[PBEsol + Landauer transport] C at the asymmetric 61.9° grain boundary (1 -5 5)/(-7 -1 1) (Σ17) in bcc Mo, lowest arrangement found, 2.82 solute atoms per nm² (remark: the same calculation in r2SCAN missed its lab check on pure metals' clean boundaries): solute-induced increase in specific grain boundary resistance = 0.154 fΩ m², area-normalized resistance = 1.05 fΩ m², average electron reflection coefficient, incident from the (1 -5 5) grain = 55.6 %, average electron reflection coefficient, incident from the (-7 -1 1) grain = 57.8 %, Landauer conductance divided by cross-sectional area = 0.5386 ×10¹⁵ S/m²
[PBEsol + SOC + Landauer transport] P at the Σ7(321)[-111] symmetric tilt GB in bcc W, interstitial, 2.66 solute atoms/nm² (remark: the same calculation in r2SCAN missed its lab check on pure metals' clean boundaries; may not be converged): solute-induced increase in specific grain boundary resistance = 0.53 fΩ m², area-normalized resistance = 1.81 fΩ m², average probability of electron reflection = 58.4 %, Landauer conductance divided by cross-sectional area = 0.3228 ×10¹⁵ S/m²
[LAK + Landauer transport] Σ3 (112) symmetric tilt grain boundary about the [1-10] axis in CsCl-type RuAl, with an interstitial F, solute coverage 4.59 atoms/nm² (remark: the same calculation in r2SCAN missed its lab check on pure metals' clean boundaries; may not be converged): solute-induced increase in specific grain boundary resistance = 1 fΩ m², area-normalized resistance = 1.70 fΩ m², average probability of electron reflection = 69.9 %, Landauer conductance divided by cross-sectional area = 0.4109 ×10¹⁵ S/m²
[PBEsol + Landauer transport] magnesium substituted on the Al sublattice at the symmetric (101)[010] tilt grain boundary in θ-CuAl2, solute coverage 4.34 atoms/nm² (remark: the same calculation in r2SCAN missed its lab check on pure metals' clean boundaries; a lower structure of the clean boundary exists; may not be converged): solute-induced increase in specific grain boundary resistance = 0.133 fΩ m², area-normalized resistance = 0.770 fΩ m², average probability of electron reflection = 43.8 %, Landauer conductance divided by cross-sectional area = 0.5686 ×10¹⁵ S/m²
[r2SCAN + Landauer transport] Mo-decorated Σ5 (310)[001] symmetric tilt GB in face-centred cubic Ir, solute in place of Ir, solute density per area 1.07 nm⁻² (remark: this method missed its lab check on pure metals' clean boundaries; may not be converged): solute-induced increase in specific grain boundary resistance = 0.042 fΩ m², area-normalized resistance = 0.831 fΩ m², average probability of electron reflection = 62.9 %, Landauer conductance divided by cross-sectional area = 0.7576 ×10¹⁵ S/m²
[PBEsol + Landauer transport] Si on the Al site at the Σ5 (210)[001] symmetric tilt grain boundary of L1_2 Al3Sc, solute coverage 2.68 atoms/nm² (remark: the same calculation in r2SCAN missed its lab check on pure metals' clean boundaries; may not be converged): solute-induced increase in specific grain boundary resistance = 0.21 fΩ m², area-normalized resistance = 1.69 fΩ m², average probability of electron reflection = 49.5 %, Landauer conductance divided by cross-sectional area = 0.2924 ×10¹⁵ S/m²
[PBEsol + Landauer transport] Cl at the (11-22)[1-100] symmetric tilt grain boundary in hcp Ru, solute in place of Ru, solute density per area 1.06 nm⁻² (remark: the same calculation in r2SCAN missed its lab check on pure metals' clean boundaries; may not be converged): solute-induced increase in specific grain boundary resistance = 0.096 fΩ m², area-normalized resistance = 0.489 fΩ m², average probability of electron reflection = 45.0 %, Landauer conductance divided by cross-sectional area = 0.9200 ×10¹⁵ S/m²
[PBEsol + Landauer transport] Mn at the Σ27 (115)[1-10] symmetric tilt grain boundary in fcc Cu, solute in place of Cu, solute density per area 1.0 nm⁻² (remark: the same calculation in r2SCAN missed its lab check on pure metals' clean boundaries; may depend on the cell's size; what a magnetic solute adds depends strongly on the functional; may not be converged; the boundary changed form in its last relaxation): solute-induced increase in specific grain boundary resistance = 0.038 fΩ m², area-normalized resistance = 0.160 fΩ m², average probability of electron reflection = 15.3 %, Landauer conductance divided by cross-sectional area = 0.9591 ×10¹⁵ S/m²
[PBEsol + Landauer transport] Σ9(221)[1-10] STGB in CsCl-type NiAl with Cl substituted for Ni, solute coverage 1.35 atoms/nm² (remark: the same calculation in r2SCAN missed its lab check on pure metals' clean boundaries; a lower structure may exist; may not be converged): solute-induced increase in specific grain boundary resistance = 0.1 fΩ m², area-normalized resistance = 1.16 fΩ m², average probability of electron reflection = 55.2 %, Landauer conductance divided by cross-sectional area = 0.4764 ×10¹⁵ S/m²
[PBEsol + Landauer transport] Co substituting for Si at the Σ3 (112)[1-10] symmetric tilt grain boundary in fluorite CoSi2, solute coverage 2.89 atoms/nm² (remark: the same calculation in r2SCAN missed its lab check on pure metals' clean boundaries; what a magnetic solute adds depends strongly on the functional; the functionals differ on the solute's moment; may not be converged; its magnetic state is unsure): solute-induced increase in specific grain boundary resistance = 0.46 fΩ m², area-normalized resistance = 2.07 fΩ m², average probability of electron reflection = 62.8 %, Landauer conductance divided by cross-sectional area = 0.3040 ×10¹⁵ S/m²
[r2SCAN + Landauer transport] Mn-decorated Σ5 (310)[001] symmetric tilt GB in face-centred cubic Rh, solute in place of Rh, solute density per area 4.38 nm⁻² (remark: this method missed its lab check on pure metals' clean boundaries; the solute changed the boundary's structure; what a magnetic solute adds depends strongly on the functional; may not be converged): solute-induced increase in specific grain boundary resistance = 0.038 fΩ m², area-normalized resistance = 0.562 fΩ m², average probability of electron reflection = 57.1 %, Landauer conductance divided by cross-sectional area = 1.015 ×10¹⁵ S/m²
[LAK + Landauer transport] Cl replacing Si at a (011) twin boundary in NiSi (MnP-type), solute coverage 3.01 atoms/nm² (remark: the same calculation in r2SCAN missed its lab check on pure metals' clean boundaries; may not be converged): solute-induced increase in specific grain boundary resistance = 0.31 fΩ m², area-normalized resistance = 2.20 fΩ m², average probability of electron reflection = 55.2 %, Landauer conductance divided by cross-sectional area = 0.2509 ×10¹⁵ S/m²
[PBEsol + Landauer transport] Ti on the Si sublattice at the (131) twin in C54 TiSi2, 2.74 solute atoms per square nanometre, a-axis shortest, c-axis longest (remark: the same calculation in r2SCAN missed its lab check on pure metals' clean boundaries; may not be converged): solute-induced increase in specific grain boundary resistance = 0.84 fΩ m², area-normalized resistance = 2.76 fΩ m², average probability of electron reflection = 63.2 %, Landauer conductance divided by cross-sectional area = 0.2290 ×10¹⁵ S/m²